Simulation summary

## amorphous oxide of In and Zn in the atomic ratio 2:1, In atom (bonded to 6 O; 3.07 Å from the defect) at interstitial H (charge -1; as H on metal; nearest metals In at 1.9 Å, In at 2.0 Å, Zn at 2.9 Å, In at 3.1 Å and In at 3.1 Å)
HSE06 on r²SCAN geometries results
remark: such values missed their lab check, which had only other elements; a learned potential made the glass; usually not the lowest form at this charge
quadrupole coupling C_Q of ¹¹⁵In: -201 MHz

## Mo-decorated Σ5 (310)[001] symmetric tilt grain boundary in bcc W, substitutional at W site, 1.26 solute atoms/nm²
PBEsol + SOC + Landauer transport results
remark: the same calculation in r2SCAN missed its lab check on pure metals' clean boundaries; may not be converged
specific resistance added to the clean boundary's: -0.020 fΩ m²
specific resistance: 1.22 fΩ m²
mean electron reflection probability: 49.5 %
Landauer conductance per area: 0.4070 ×10¹⁵ S/m²

## pristine Rh(111), band of the skeletal bend at Ni bonded to three C and three Rh (mixed with the skeletal bend at C bonded to Ni and O; Rh-C stretch of C bonded to Ni, O and Rh; one mode per cell) at the reacting site after the step Ni(CO)4 → Ni(CO)3* + CO*, slab model with a cell area of 1.0 nm²
rev-vdW-DF2 results
remark: not checked against measurements; the product may have lower forms
infrared intensity (per cell, field normal to the surface): 0.0 km/mol

## rutile germanium dioxide, carbon dopant on an oxygen site (CO), q = -1, S = 1/2, n_def = 1 × 10²⁰ cm⁻³, no scattering by free electrons or holes
r²SCAN + T-matrix and Boltzmann transport results
remark: this method missed its lab check on dopants that give free carriers; the defect's scattering is probably a little low; leaves out scattering by the defect's spin or reorientation
mean phonon-defect scattering rate (1.5 THz): 0.091 ns⁻¹
mean phonon-defect scattering rate (2 THz): 0.27 ns⁻¹
mean phonon-defect scattering rate (3 THz): 1.5 ns⁻¹
mean phonon-defect scattering rate (4 THz): 10 ns⁻¹
mean phonon-defect scattering rate (6 THz): 50 ns⁻¹
mean phonon-defect scattering rate (8 THz): 32 ns⁻¹

## β-Si3N4(0001) functionalized with NH2 at 6.0/nm² and NH at 6.0/nm², band of the rock of CH2 bonded to C and Ru (mixed with the rock of CH3 bonded to C; twist of CH2 bonded to C and Ru; one mode per cell) at the reacting site after the step Ru(dmbd)(CO)3 → Ru(dmbd)(CO)2* + CO (dmbd = 2,3-dimethylbutadiene), slab model with a cell area of 1.5 nm²
r²SCAN+rVV10 results
remark: the product may have lower forms
share of the named motion in the band: 27 %

## EtCp–SiI2 bond scission in adsorbed cyclo[C(CH2CH3)(SiI2)CHCHCHCH] on Co/Si-terminated CoSi2(110) (both fragments adsorbed)
rev-vdW-DF2 results
remark: this method missed its lab check
activation barrier from the adsorbed reactant: 0.78 eV

## non-crystalline In–Ga–Zn oxide with [In]:[Ga]:[Zn] = 3:2:1, In atom (bonded to 6 O at 2.10 to 2.38 Å), undefected host, quenched structure no. 5
r²SCAN with semicore states results
remark: such values missed their lab check, which had only other elements; a learned potential made the glass
quadrupole coupling C_Q of ¹¹⁵In: 308 MHz

## β-Ga2O3, clean (010) surface, ordered monolayer of the alcohol C12H26O (R-OH → RO* + H*, R = dodecyl, H* on a surface anion), molecules packed at 2.91 per nm², 2 to a cell
optB88-vdW on rev-vdW-DF2 geometries results
remark: not checked against measurements; the uncoated surface has a lower, rebuilt form
reaction energy per molecule (from the uncoated surface and the gas, negative if favourable): -3.32 eV

## GeSe in the amorphous state, reaction Ge-Ge + NH3 → Ge-NH2 + H-Ge of one molecule with one Ge-Ge bond, at a 2.64 Å bond chosen as representative, where the Ge under attack is bound to 2 Se and 1 Ge and the departing Ge to 2 Se and 2 Ge, the latter's back bonds at 109°, 111° and 131° to the bond
PBE0-D3(BJ) on r²SCAN+rVV10 geometries results
remark: barely checked against measurements; a learned potential made the glass; other bonds change too; probably about 0.2 eV too low, to judge by coupled cluster on molecules; includes a lasting rearrangement of the glass
transition-state energy (relative to the free gas and the empty glass): 2.52 eV

## Si0.75Ge0.25(001)/SiO2 interface with Si0.75Ge0.25 pseudomorphically strained to Si, Si dangling bond (backed by two Si and one Ge, a centre of the Pb family) with added O near the interface, at a depth of 0.9 Å in the Si0.75Ge0.25 from interface 1
HSE06 results
remark: one site in one model; the site was built around H, so may be tight; a lower structure may be missing; the passivant also bonds to other atoms; includes a wider rearrangement of the stack; its rebonding leaves an atom further out short of a bond; not checked against measurements
binding energy (positive if bound) relative to a free O atom (charge 0 before and after): 7.42 eV
binding energy (positive if bound) relative to a free O atom (charge -1 before and after): 7.10 eV
binding energy (positive if bound) relative to a free O atom (Fermi level at mid-gap of Si0.75Ge0.25): 7.42 eV
binding energy (positive if bound) relative to a free O atom (Fermi level at the CBM of Si0.75Ge0.25): 7.10 eV

## cubic niobium (Im-3m), chromium at an interstitial site (Cr_i)
PBEsol on r²SCAN geometries results
remark: not checked against measurements
solution energy (against bulk Cr): 3.18 eV

## monoclinic zirconia (P2_1/c), complex formed by a germanium dopant on a zirconium site and a carbon dopant on an oxygen site (GeZr–CO), charge -1, spin 1/2, on the O site with 4 Zr at a mean 2.21 Å, about C1 symmetry, nucleus: O with 3 Zr at 2.04 to 2.15 Å, 2.71 Å from the atom with the most spin
PBEsol on HSE06 geometries results
remark: this charge is never the stable one
isotropic ¹⁷O hyperfine coupling a: -7.30 MHz
axial ¹⁷O hyperfine coupling b (A∥ = a + 2b): -2.99 MHz
quadrupole coupling eQVzz/h of ¹⁷O: -1.13 MHz
net spin on the atom (in its Voronoi cell): 0.020 electrons

## IrCl(CO)3* + Si* → Ir(CO)3* + SiCl* on Ir(111) predosed to 7.8 Si per nm², periodic surface cell of 1.03 square nanometres
harmonic transition-state theory on optB88-vdW//rev-vdW-DF2 results
remark: the same calculation in rev-vdW-DF2 missed its lab check on clean surfaces' barriers; a bond is so stretched that an adsorbate may be little more than its pieces; it may split as it lands; the barrier may be far too high, as the path may not begin at the reactant's lowest pose; only an estimate, as no saddle converged; may be too fast, as any rise to the separated fragments isn't counted
log10 of the forward rate constant in s⁻¹ (200 °C, per site at unit coverages): 3.1
log10 of the forward rate constant in s⁻¹ (300 °C, per site at unit coverages): 4.7
log10 of the forward rate constant in s⁻¹ (400 °C, per site at unit coverages): 5.9

## α-cristobalite SiO2(101) with 4.9 single silanols per nm², band of the Si-O stretch of OH bonded to Si (2 modes per cell) at the reacting site before the step Hf-O-H* + SiCl4 → Hf-O-SiCl3* + HCl (earlier: HfCl4 binds at O-H and loses Cl as HCl, then H2O replaces the grafted group's Cl with OH, releasing HCl (three times)), 1.6 nm² cell
PBEsol results
mean length of the stretching bonds: 1.623 Å

## third transition state in the aqueous cleavage of the Si-Ge bond of SiH(OH)2-GeH3 (a cluster model of SiGe) by F⁻ with NH4⁺, 3 further explicit waters, etchant at 1 mol/L, its parts already together, associative path; at this point: H transfer
ωB97M-V/SMD//B3LYP-D4 results
intrinsic atomic orbital charge on the central Si: 1.71 e
intrinsic atomic orbital charge on the leaving Ge: -0.13 e

## an SnS-type monolayer of Ge2SSe (Ge and S above, Ge and Se below), relaxed from a polar start
PBEsol results
remark: not checked against measurements
valence band maximum relative to the vacuum above: -4.425 eV
conduction band minimum relative to the vacuum above: -3.400 eV

## aqueous conversion of [La(H2PO4)2(H2O)6]⁺ (square antiprismatic, singlet, ligand bound by 2 phosphoryl O, protonated at phosphoryl O ×4) to [La(H2PO4)2(H2O)6]⁺ (capped square antiprismatic, singlet, ligand bound by 3 phosphoryl O, protonated at phosphoryl O ×4), ligand, in any protonation state: phosphate
ωB97M-V/SMD//B3LYP-D4 with 12 explicit outer waters and a learned potential's vibrations results
remark: not checked against measurements; unsure by about 10 kJ/mol
standard Gibbs energy change at 25 °C: 34.0 kJ/mol

## cubic purple plague (Fm-3m), S at a vacancy trap on the Al sublattice, S adjacent to 4 Au and 6 Al
PBEsol on rescaled r²SCAN geometries results
remark: not checked against measurements; the lowest interstitial has a host atom off its site, which may take a high barrier to reach; in the undisturbed crystal it would dissolve less, bind to vacancies more strongly and perhaps move faster
binding energy of interstitial S to the vacancy (positive if they attract, without zero-point energy): 2.08 eV
binding energy of interstitial S to the vacancy (positive if they attract, with zero-point energy from r2SCAN): 2.09 eV

## monoclinic GaAl7N8 (Cm), strontium dopant on an aluminum site (SrAl), atomically ordered alloy, substitution at the 2a Wyckoff site, 4 neighbouring N atoms, average site–N distance 1.90 Å
HSE06 results
remark: a lower state may be missing; not checked against measurements
zero phonon line (electron capture at charge 0): 3.90 eV
relaxation energy (electron capture at charge 0): 0.82 eV
mean phonon energy (electron capture at charge 0): 68 meV
lower bound on the Huang Rhys factor (electron capture at charge 0): 12.1
classical barrier to nonradiative capture (electron capture at charge 0): 2.88 eV
emission peak if radiative (electron capture at charge 0): 3.08 eV

## gaseous Hf(SiCl3)(NMe2)3⁻, doublet, anion of: tris(dimethylamido)(trichlorosilyl)hafnium
ωB97X-D3(BJ) results
Hf-Si distance: 2.637 Å
shortest Hf-N distance (center to ligand): 2.054 Å
longest Hf-N distance (center to ligand): 2.082 Å
smallest N-Hf-N angle: 106 degrees
largest N-Hf-N angle: 111 degrees
smallest N-Hf-Si angle: 104 degrees

## Si(100) 2×1 with both atoms of every dimer bearing one F, etch step (*Ge)2(*SiF)SiF + F(g) → Si-F-Si, with the radical bridging the two atoms whose bond has parted (F• breaking the Si-Si dimer bond; Ge in place of two of the site's Si neighbours), in-plane supercell area: 1.18 nm2
r²SCAN+rVV10 results
remark: its electronic state is in doubt
zero-point correction to the reaction energy (from the separated reactants to the product): 0.06 eV

## interstitial O near the interfaces of Hf0.5Zr0.5O2 on an interfacial SiO2 layer on Si(001), 1.9 Å into the amorphous Hf0.5Zr0.5O2 from interface 3, the second interface of SiO2 with Hf0.5Zr0.5O2, bonded to 1 Hf + 1 O + 1 Zr at charge 0, bonded to 1 Hf + 1 Zr at charge -2
r2SCAN results
remark: one site in one model; one charge is only metastable; includes a wider rearrangement of the stack; the defect moves or rebonds away from this site; not converged with the cell's size; its depth differs with its charge; the same calculation in HSE06 missed its lab check
transition level above valence band of Si (0/-2): -1.79 eV

## C_O with an additional F near the a-SiO2/a-InGaZnO4 interface, model 2, d_int = 6.6 Å (in a-InGaZnO4, from interface #1)
HSE06 results
remark: one site in one model
net spin moment (charge state +5): 0.00 μB

## the reaction Si2Cl6* → SiCl2SiCl3* + Cl* on Ni/Si-terminated NiSi(111) precovered with 1.9 (EtCp) per nm², 1.54 nm² cell
harmonic transition-state theory on optB88-vdW//rev-vdW-DF2 results
remark: the same calculation in rev-vdW-DF2 missed its lab check on clean surfaces' barriers; the barrier may be too low, as DFT didn't follow the whole path; may be too fast, as any rise to the separated fragments isn't counted
log10 of the forward rate constant in s⁻¹ (200 °C): 7.5
log10 of the forward rate constant in s⁻¹ (300 °C): 8.6
log10 of the forward rate constant in s⁻¹ (400 °C): 9.3
log10 of the reaction probability per collision from the gas (300 °C, if the layer doesn't block it): -1.4

## monoclinic hafnium oxide, complex formed by a titanium dopant on a hafnium site and an aluminum dopant on a hafnium site (TiHf–AlHf), charge 0, spin 1/2, about C1 symmetry, nucleus: O with 1 Ti at 1.89 Å and 2 Hf at 2.12 to 2.21 Å, 2.65 Å from the atom with the most spin
PBEsol on HSE06 geometries results
remark: a lower, rearranged state exists
isotropic ¹⁷O hyperfine coupling a: -6.65 MHz
axial ¹⁷O hyperfine coupling b (A∥ = a + 2b): -10.8 MHz
net spin on the atom (in its Voronoi cell): 0.069 electrons

## F transfer from adsorbed SiF4 to the Si/Ti-terminated C54-TiSi2(131) surface (unit cell with a < b < c) to give SiF3* and F*
rev-vdW-DF2 results
remark: DFT didn't follow the whole path
Si-F distance in the transition state (breaking bond): 1.64 Å
magnitude of the transition state's imaginary frequency (rigid slab): 131 cm-1
net Bader charge on the adsorbate in the transition state: -0.24 e
zero-point correction to the forward barrier: -0.03 eV

## amorphous oxide of In and Ga in the atomic ratio 2:1, O atom (bonded to 3 In and 1 Ga; 2.68 Å from the defect) at interstitial H (charge -1; as H on metal; nearest metals In at 1.8 Å, In at 1.8 Å, Ga at 3.0 Å, Ga at 3.1 Å and In at 3.3 Å)
r2SCAN results
remark: not checked against measurements; a learned potential made the glass; usually not the lowest form at this charge; without the cell's charged background, about 0.2 eV higher per unit of positive charge; with the core hole its sign may differ
initial-state O 1s binding-energy shift (relative to its element's mean in the defect-free film): 0.37 eV
initial-state O 1s binding-energy shift (relative to the same atom without the defect): -0.23 eV

## Zn-site-doped ZnO (P63mc, [As]/([As]+[Zn]) = 2.78%, N_As = 1.2×10²¹ cm⁻³), periodic array of neutral dopants, at the undoped r2SCAN lattice, site symmetry m
r2SCAN results
remark: the same calculation in HSE06 missed its lab check; another form is close in energy, and other methods may prefer it
change from spin-orbit coupling in the optical effective mass (undoped host with as many electrons in rigid bands): 0.0 %

## subsurface fluorine occupying an interstitial position in Al-terminated RuAl(100), F adlayer at 9.8 at./nm² (7 at./cell), most weakly held atom buried at its energetically preferred site no more than 2.15 Å down, rest of the layer still on the surface
RPBE on rescaled rev-vdW-DF2 geometries results
remark: the same calculation in rev-vdW-DF2 missed its lab check on pure metals
energy relative to F on the surface: 2.65 eV

## gaseous acetic acid (AcOH), C atom (bonded to 2 O and C), one molecule in free space
CCSD(T) with a fixed core hole on r²SCAN+rVV10 geometries results
core-level C 1s binding-energy shift (relative to C bonded to 4 H in gaseous CH4): 4.56 eV

## the gas-phase protolysis SiBr4 + CH3SH → SiBr3SCH3 + HBr
transition-state theory with Eckart tunneling on PW6B95-D3(BJ)//ωB97X-D3(BJ) results
remark: the same calculation in ωB97M-V missed its lab check on rates; part of the path wasn't followed, so the barrier may be higher
log10 of the rate constant in cm³ molecule⁻¹ s⁻¹ (100 °C, high-pressure limit): -28.9
log10 of the rate constant in cm³ molecule⁻¹ s⁻¹ (200 °C, high-pressure limit): -25.8
log10 of the rate constant in cm³ molecule⁻¹ s⁻¹ (300 °C, high-pressure limit): -23.7
log10 of the rate constant in cm³ molecule⁻¹ s⁻¹ (400 °C, high-pressure limit): -22.3

## a-InGaZnO4 (low density, 5.24 g/cc), O atom (bonded to 1 In, 1 Ga and 1 Zn; 2.97 Å from the defect) at an O vacancy holding two H (charge 0; as two H on metals; the missing O was bonded to 1 In, 1 Ga and 1 Zn; nearest metals Ga at 1.7 Å, Zn at 2.0 Å, In at 2.6 Å, Zn at 3.0 Å and In at 3.6 Å)
LAK on r²SCAN geometries results
remark: such values missed their lab check; a learned potential made the glass; includes a lasting rearrangement of the glass
quadrupole coupling C_Q of ¹⁷O: 4.33 MHz